crystal, symmetry, case, method, remark, result
"Ge(100) (2×1) surface with two H per dimer, one on each dimer atom", -, "reaction Ge-H* + Zr(NMe2)4 → Ge-Zr(NMe2)3* + HNMe2 (ligand exchange on a hydrogen-ended surface), 1.28 nm² cell", ωB97M-V//r2SCAN+rVV10, not checked against measurements, "activation barrier (from the adsorbed state) 0.51 eV; transition-state energy (relative to the separated reactants) -0.31 eV; reverse barrier (from the adsorbed products) 0.77 eV; overall barrier (largest rise from any state to a later one, desorption included) 0.51 eV"
"hydroxylated wurtzite ZnO (10-10) with terminal OH, bridging OH and H2O densities of 3.0, 3.0 and 3.0 nm⁻² respectively", -, "reaction O-H* + WF6 → O-WF5* + HF (first ligand exchange), 1.34 nm² cell", ωB97M-V//r2SCAN+rVV10, not checked against measurements; other bonds change too, "adsorption energy before reaction (negative if bound) -1.95 eV; reaction energy (from the separated reactants to the separated products) -0.72 eV; reaction energy (from the separated reactants to the adsorbed products, before desorption) -1.34 eV; desorption energy of the gaseous product 0.62 eV"
F on O's site in amorphous InGaZnO4 (cooled at 3 K/ps), -, "at an O site originally bonded to Ga at 1.90 Å, Zn at 1.92 Å, Zn at 2.01 Å, In at 2.30 Å, Fermi level at the conduction band minimum, against ½F2 and ½O2", DD-PBE0, a learned potential made the glass; not checked against measurements; one site in one model; includes a lasting rearrangement of the glass, formation energy (charge +1) -0.07 eV
IrO2, "P42/mnm, tetragonal", gallium in an interstitial position (Ga_i), optB86b-vdW on r2SCAN geometries, not checked against measurements, solution energy (against bulk Ga) 2.31 eV
otherwise H-covered diamond(001)-2×1, -, "reaction PH3(g) → PH2* + H* (dissociative adsorption) at the two atoms of one dimer (bare C and bare C), 1.01 nm² cell", r2SCAN+rVV10, -, Bader charge of the reacting P atom at the transition state 1.01 e; Bader charge of the reacting H atom at the transition state -0.02 e
amorphous ternary oxide containing indium and zinc in a mole ratio of 1 to 2, -, "O atom (bonded to 2 In and 2 Zn at 1.92 to 2.40 Å), defect-free, quenched sample 4", LAK on r2SCAN geometries, such values missed their lab check; a learned potential made the glass, quadrupole coupling C_Q of ¹⁷O -2.12 MHz
SiHI2 adsorbed on Si-terminated tetragonal WSi2(112) precovered with 6.4 CH per nm², -, 1.24 nm² cell, r2SCAN+rVV10//rev-vdW-DF2, "the same calculation in rev-vdW-DF2 missed its lab check on clean surfaces; the surface itself rearranges; the layer rearranges into a higher form than its reference, and a lower one may exist; an adsorbed state may be short-lived", change in adsorption energy from the clean surface (positive if weaker) 0.50 eV
cubic Y2O3, Ia-3, "interstitial O, net spin 0 μB at charge 0 and 1 μB at charge -1, in a metastable form at charge 0", HISS, a lower electronic state was found; one charge is never the lowest (negative U); such values missed their lab check, "relaxation energy (charge 0, from the geometry of charge -1) 3.60 eV"
hexagonal La2O3, -, "oxygen-site vacancy next to hydrogen in an interstitial position (V_O–H_i), charge +1, at a 6-fold site of O, D3d symmetry, atom: the defect's H, with 6 La and 6 O as neighbours", r2SCAN, the H fills the vacancy, "on-site force constant (stiffest axis, with all other atoms held) 2.23 eV/Å²; on-site force constant (middle axis, with all other atoms held) 1.80 eV/Å²; on-site force constant (softest axis, with all other atoms held) 1.78 eV/Å²; harmonic zero-point energy with H less that with D 39 meV"
amorphous-phase Ta2O5, -, "reaction Ta-O + CH3OH → Ta-OCH3 + H-O of one molecule with one Ta-O bond, at one 1.9 Å bond picked for a low transition state, with the attacked Ta bonded to 6 O, and the leaving O to 2 Ta at an angle of 130° to the bond, before the molecule comes", r2SCAN+rVV10, a learned potential made the glass, Bader charge of the attacked Ta 2.96 e; Bader charge of the leaving O -1.18 e
reaction HCl* → Cl* + H* on Ru/Si-terminated CsCl-type RuSi(110) precovered with 6.2 P per nm², -, 0.97 nm² cell, optB88-vdW//rev-vdW-DF2, the same calculation in rev-vdW-DF2 missed its lab check on clean surfaces' barriers; it binds differently on the clean surface, "energy of the transition state less that on the clean surface, both relative to the gas 0.11 eV"
a-Al2O3/a-SiO2 stack, -, O atom (bonded to 2 Al at 1.68 to 1.74 Å with an angle of 125°; 2.1 Å from the defect's centre; 1.7 Å into the amorphous Al2O3 from the interface) at an O vacancy (charge +2; 0.5 Å into the amorphous Al2O3 from the interface) in a stack, PBEsol ΔSCF on HSE06 geometries, atoms' shifts narrowly missed their lab check; one small model of the interface; includes a wider rearrangement of the stack, core-level O 1s binding-energy shift (relative to the mean line inside the amorphous Al2O3 without the defect) -0.96 eV; initial-state part of the O 1s shift (relative to the mean line inside the amorphous Al2O3 without the defect) -0.85 eV; final-state (screening) part of the O 1s shift (relative to the mean line inside the amorphous Al2O3 without the defect) -0.11 eV
otherwise bare InN(10-10), -, "reaction CH3* + H* → CH4(g) (recombinative desorption) at two bonded surface atoms (In-CH3 and N-H), 1.61 nm² cell", transition-state theory on HSE06-D3(BJ)//r2SCAN+rVV10, r2SCAN+rVV10 missed its lab check on barriers, log10 of the rate constant of crossing the barrier in s⁻¹ (400 °C) -4.4; log10 of the rate constant of crossing the barrier in s⁻¹ (550 °C) -1.2; log10 of the rate constant of crossing the barrier in s⁻¹ (700 °C) 1.0
gaseous Ni(SiHCl2)(tmeda)Cl, -, tmeda: tetramethylethylenediamine, ωB97X-D3(BJ), -, dipole moment 10.34 D
amorphous SiO2 surface with Si-CH3 species at an areal density of 4.1 nm⁻², -, "C atom (in C12H28HfO4; bonded to 3 H and C; one of 8 alike) of reacted Hf(OiPr)4 (split into C9H21HfO3 (on O) and C3H7O (on Si)), coverage 0.34 per nm²", r2SCAN on r2SCAN+rVV10 geometries, "one small patch, and a learned potential made the glass; other products may be lower", "Bader charge of C (ground state) -0.03 e; Bader charge of C (with the core hole, counting its charge) -1.10 e; adsorbate's gain of Bader electrons with the core hole (which overstates the charge transfer) 0.06; range of the initial-state C 1s shifts over the like atoms (highest less lowest) 0.68 eV"
zinc-blende InP, "F-43m, cubic", "silicon substitutional on indium next to a phosphorus-site vacancy (Si_In–V_P), charge +1, Cs symmetry", HSE06 at r2SCAN's lattice, -, "mean distance from Si to 3 P neighbours (for the defect's Si, 64-site cell, one k-point) 2.285 Å"
hydroxylated monoclinic HfO2 (-111) facet with 2.3 terminal OH and 2.3 μ-OH groups per nm², -, "N atom (bonded to H and 2 C, and to Hf of the surface; donating an H bond to O) of intact adsorbed HNEtMe, coverage 0.76 per nm²", PBEsol ΔSCF on r2SCAN+rVV10 geometries, "its lab check passed, but had no case like this", "core-level N 1s binding energy (from the vacuum level of the adsorbate-free surface, calibrated to one measured line) 404.38 eV"
clean NiAl(110), -, "ordered monolayer of the phosphonic acid C8H19O3P (R-PO(OH)2 → RPO3* + H2, R = octyl), 3.46 molecules per nm², 2 per cell", r2SCAN+rVV10 on rev-vdW-DF2 geometries, not checked against measurements, work function of the uncoated surface 4.88 eV
"ZnEt2 adsorbed on hydroxylated α-Al2O3(1-102), with 4.1 terminal OH and 4.1 bridging OH per nm²", -, "coverage 0.82 per nm², intact", ωB97M-V//r2SCAN+rVV10, not checked against measurements, adsorption energy (negative if bound) -1.51 eV
a-InGaZnO (In:Ga:Zn = 5:1:3), -, "O atom (bonded to 2 In, 1 Ga and 1 Zn; to 1 In, 1 Ga and 1 Zn without the defect; 3.27 Å from the defect) at an O vacancy (charge 0; the missing O was bonded to 2 In and 2 Zn; nearest metals Zn at 1.6 Å, Zn at 1.7 Å, In at 2.0 Å, In at 2.3 Å and Ga at 3.3 Å)", LAK on r2SCAN geometries, "such values missed their lab check; a learned potential made the glass; the structure isn't a minimum in HSE06; the sign means little, as η is near 1", quadrupole coupling C_Q of ¹⁷O 2.55 MHz
a Ga vacancy near the interface of pseudomorphic Al0.5Ga0.5N on GaN(0001), -, "3.5 Å into the Al0.5Ga0.5N from interface 2, the N face, (000-1), of GaN against Al0.5Ga0.5N, at a site bonded to 4 N", HSE06, one site in one model; one charge is only metastable; the defect moves or rebonds away from this site; this method missed its lab check, vertical level above valence band of GaN (charge +4 to +3) 0.65 eV; relaxation energy after the vertical transition (charge +4 to +3) 0.77 eV; mass-weighted displacement ΔQ between the charge states (+4/+3) 1.9 amu^½ Å
a-InGaZnO (In:Ga:Zn = 3:2:1), -, "O atom (bonded to 2 In, 1 Ga and 1 Zn; 3.88 Å from the defect) at interstitial H (charge -1; as H on metal; nearest metals Zn at 1.7 Å, Zn at 1.8 Å, Ga at 3.1 Å, Zn at 3.1 Å and Ga at 3.2 Å)", r2SCAN, "not checked against measurements; a learned potential made the glass; usually not the lowest form at this charge; without the cell's charged background, about 0.2 eV higher per unit of positive charge; with the core hole its sign may differ", initial-state O 1s binding-energy shift (relative to its element's mean in the defect-free film) 0.60 eV; initial-state O 1s binding-energy shift (relative to the same atom without the defect) 0.06 eV
Si monovacancy near the interface between HfO2 and Si(001), -, "3.0 Å into the Si from interface 2, the lower (001) face of Si against HfO2, at a site bonded to 4 Si", HSE06, one site in one model; one charge is only metastable; this method missed its lab check, transition level above valence band of Si (-1/-2) 1.26 eV; transition level below conduction band of Si (-1/-2) -0.13 eV; transition level above valence band of amorphous HfO2 (-1/-2) 4.09 eV; transition level below conduction band of amorphous HfO2 (-1/-2) 1.46 eV
β-phase Ga2O3 (010) facet with a hydroxyl layer of 5.8 terminally bound and 5.8 bridge-bonded OH per nm², -, "N atom (in C4H12N2Sn; bonded to 2 C and Sn; one of 2 alike) of the adsorbed product of the step O-H* + O-Sn(NMe2)3* → (O)2Sn(NMe2)2* + HNMe2 (earlier: Sn(NMe2)4 binds at O-H and loses NMe2 as HNMe2), coverage 0.73 per nm²", HSE06 ΔSCF on r2SCAN+rVV10 geometries, not checked against measurements; the product may have lower forms, core-level N 1s binding-energy shift (relative to N bonded to 2 C and Sn in gaseous Sn(NMe2)4) -1.01 eV